## hafnium zirconium aluminum arsenide (Hf5ZrAlAs2) (Amm2, no. 38)
DFT (PBEsol) results
density of states N(E) averaged over approximately E_F ± 0.2 eV: 0.281 states/eV per atom

## Ti2In (Cmcm)
DFT (PBEsol) results
density of states N(E) averaged over approximately E_F ± 0.2 eV: 1.034 states/eV per atom

## strontium manganese lead silicide (Sr2Mn4PbSi3) (Amm2, no. 38)
HSEsol results
density of states N(E) averaged over approximately E_F ± 0.2 eV: 0.323 states/eV per atom
spin polarisation of the electronic states near the Fermi level: 9.94 %
largest on-site spin moment: 3.785 μ_B

## Re-Pd compound RePd5 (Cmmm, no. 65), -1.2% biaxial strain in the (001) plane
HSE06 hybrid DFT results
density of states N(E) averaged over approximately E_F ± 0.2 eV: 0.629 states/eV per atom
strain energy: 3.942 meV atom⁻¹
average in-plane normal stress (+ tensile, − compressive): -3.759 GPa

## Mg-Cu compound Mg2Cu (P-3m1, no. 164)
HSE06 hybrid DFT results
density of states N(E) averaged over approximately E_F ± 0.2 eV: 0.294 states/eV per atom

## mercury tin sulfide (Hg3SnS4) (Pm-3m, no. 221)
r2SCAN meta-GGA results
density of states N(E) averaged over approximately E_F ± 0.2 eV: 0.172 states/eV per atom
isotropic shear modulus μ (Hill approximation): 26.31 GPa
aggregate Young's modulus Y (VRH): 70.54 GPa
c11: 110.7 GPa
c12: 55.17 GPa
c44: 25.38 GPa

## V-W compound V4W (I4/m, no. 87)
r2SCAN meta-GGA results
density of states N(E) averaged over approximately E_F ± 0.2 eV: 1.330 states/eV per atom

## antiperovskite AlLu3C (Pm-3m, no. 221)
SCAN results
density of states N(E) averaged over approximately E_F ± 0.2 eV: 0.138 states/eV per atom

## lanthanum titanium boride (LaTi2B2) (I4/mmm, no. 139)
TM results
density of states N(E) averaged over approximately E_F ± 0.2 eV: 0.761 states/eV per atom

## titanium zirconium carbide (Ti2ZrC) (P6_3/mmc, no. 194), on the lattice of Ti2AlC
OFR2 results
density of states N(E) averaged over approximately E_F ± 0.2 eV: 0.606 states/eV per atom

## Cr2NbSe5S (Cm, no. 8), +1% uniaxial strain along [010]
r2SCAN+rVV10 results
density of states N(E) averaged over approximately E_F ± 0.2 eV: 0.306 states/eV per atom
spin polarisation of the electronic states near the Fermi level: 37.79 %
largest on-site spin moment: 2.896 μ_B

## rhenium palladium silicide (RePd5Si) (P4/mmm, no. 123)
vdW-DF-C09 results
density of states N(E) averaged over approximately E_F ± 0.2 eV: 0.850 states/eV per atom
spin polarisation of the electronic states near the Fermi level: 33.28 %
largest on-site spin moment: 1.535 μ_B

## In2Ga3As2Sb3 (R3m), on the lattice of In2Ga3P2Sb3
DFT (PBEsol) results
density of states N(E) averaged over approximately E_F ± 0.2 eV: 0.042 states/eV per atom

## hafnium zirconium tantalum sulfide (HfZrTaS6) (R3, no. 146)
r2SCAN meta-GGA results
density of states N(E) averaged over approximately E_F ± 0.2 eV: 0.393 states/eV per atom

## yttrium bismuth oxide (Y2BiO2) (I4/mmm, no. 139), +3.6% uniaxial strain along [100], other dimensions held
DFT (PBEsol) results
density of states N(E) averaged over approximately E_F ± 0.2 eV: 0.128 states/eV per atom
tension-positive uniaxial stress: 4.494 GPa

## Ti-V-Cu compound TiVCu (Cmmm, no. 65), on the lattice of HfTiCu
r2SCAN meta-GGA results
remark: doubtful
density of states N(E) averaged over approximately E_F ± 0.2 eV: 0.556 states/eV per atom
spin polarisation of the electronic states near the Fermi level: 17.94 %
isotropic shear modulus μ (Hill approximation): 26.21 GPa
aggregate Young's modulus Y (VRH): 66.92 GPa
largest on-site spin moment: 2.058 μ_B
ν_H: 0.277

## nickel telluride (Ni2Te) (Cmcm, no. 63)
DFT-LDA results
density of states N(E) averaged over approximately E_F ± 0.2 eV: 1.272 states/eV per atom

## Fe-Co-Ga compound FeCoGa (I4mm, no. 107)
HSE06 hybrid DFT results
density of states N(E) averaged over approximately E_F ± 0.2 eV: 0.390 states/eV per atom
spin polarisation of the electronic states near the Fermi level: -49.68 %
largest on-site spin moment: 3.025 μ_B

## Mo-Ni compound MoNi3 (Pmmm, no. 47)
DFT (PBEsol) results
density of states N(E) averaged over approximately E_F ± 0.2 eV: 1.057 states/eV per atom
average Fermi velocity: 2.828 10⁵ m/s
isotropic shear modulus μ (Hill approximation): 99.46 GPa
aggregate Young's modulus Y (VRH): 263.3 GPa
total-energy difference E − E_Pmmn: 94.25 meV atom⁻¹
ν_H: 0.324

## Fe-Co-Pt compound Fe5Co2Pt (R3m, no. 160), +4.5% biaxial strain in the (0001) plane, other dimensions held
DFT (PBEsol) results
density of states N(E) averaged over approximately E_F ± 0.2 eV: 0.956 states/eV per atom
spin polarisation of the electronic states near the Fermi level: -68.53 %
largest on-site spin moment: 2.842 μ_B
strain energy: 67.39 meV atom⁻¹
average in-plane normal stress (+ tensile, − compressive): 18.19 GPa

## Ba-Ga-Al compound Ba2GaAl (R3m, no. 160)
HSE06 hybrid DFT results
remark: doubtful
density of states N(E) averaged over approximately E_F ± 0.2 eV: 0.348 states/eV per atom
average Fermi velocity: 3.738 10⁵ m/s

## niobium gallium carbide (Nb6Ga2C) (I4/mmm, no. 139)
BLYP results
density of states N(E) averaged over approximately E_F ± 0.2 eV: 0.668 states/eV per atom

## Zr-W-Cr compound Zr2W3Cr (R-3m, no. 166)
DFT-LDA results
density of states N(E) averaged over approximately E_F ± 0.2 eV: 0.532 states/eV per atom

## Zr2Al3 (Fdd2), -2% biaxial strain in the (001) plane
rVV10 results
density of states N(E) averaged over approximately E_F ± 0.2 eV: 0.559 states/eV per atom
strain energy: 11.35 meV atom⁻¹
average in-plane normal stress (+ tensile, − compressive): -5.088 GPa

## LaMn2Sn2 (I4/mmm)
SCAN+rVV10 results
density of states N(E) averaged over approximately E_F ± 0.2 eV: 0.590 states/eV per atom
largest on-site spin moment: 3.801 μ_B

## barium yttrium copper silicide (BaYCu2Si2) (P-3m1, no. 164), on the lattice of BaYCu2Ge2
MS-B86bl results
density of states N(E) averaged over approximately E_F ± 0.2 eV: 0.417 states/eV per atom

## Nb3V2W3 (Immm)
DFT (PBEsol) results
density of states N(E) averaged over approximately E_F ± 0.2 eV: 0.862 states/eV per atom
isotropic shear modulus μ (Hill approximation): 82.92 GPa
aggregate Young's modulus Y (VRH): 222.3 GPa
ν_H: 0.340
speed of sound (longitudinal, polycrystalline): 5.268 km s⁻¹
transverse wave speed c_T in a polycrystalline solid: 2.592 km s⁻¹

## ScZnBi (I4/mmm), on the lattice of TiZnBi
DFT (PBEsol) results
density of states N(E) averaged over approximately E_F ± 0.2 eV: 0.714 states/eV per atom

## RhPt2Cu4Ni (I4/mmm), -1.5% biaxial strain in the (001) plane
MN15-L results
density of states N(E) averaged over approximately E_F ± 0.2 eV: 1.129 states/eV per atom

## Ta-Fe-Zn compound Ta2FeZn (P4/mmm, no. 123)
DFT-LDA results
density of states N(E) averaged over approximately E_F ± 0.2 eV: 0.814 states/eV per atom
average Fermi velocity: 3.118 10⁵ m/s
isotropic shear modulus μ (Hill approximation): 89.96 GPa
aggregate Young's modulus Y (VRH): 238.2 GPa
c11: 365.0 GPa
c12: 160.9 GPa

## iron thallium nitride (Fe7TlN2) (P4/mmm, no. 123)
DFT (PBEsol) results
density of states N(E) averaged over approximately E_F ± 0.2 eV: 0.931 states/eV per atom
spin polarisation of the electronic states near the Fermi level: -45.52 %
largest on-site spin moment: 2.787 μ_B
magnetocrystalline anisotropy energy (positive for an easy axis): 0.046 meV atom⁻¹
uniaxial magnetocrystalline anisotropy constant K_u (positive for easy axis): 0.679 MJ/m³
orbital magnetic moment of the most magnetic element: 0.053 μ_B

## HfTaVN3 (P3m1)
DFT-LDA results
density of states N(E) averaged over approximately E_F ± 0.2 eV: 0.592 states/eV per atom